## CaMnGeO4 in P21/c
r²SCAN+U results
volume: 12.8 Å³/atom

## CsAgSn in #129
r²SCAN+rVV10 results
volume: 35.1 Å³/atom